DFT-LDA predicts that Cr4HfVC4 (space group C2/m) has a calculated band gap of 0.00 eV.

HSE06@PBE gives K2NiF4-type Sr2ZrO4 (+1% uniaxial strain along [110]) a calculated band gap of 5.10 eV.

DFT (PBEsol) gives Al3B5N8 (space group Pmm2) a calculated band gap of 3.38 eV.

DFT-LDA gives TlAuSe (thallium gold selenide) (space group P4/mmm) (at 15 GPa) a calculated band gap of 0.00 eV.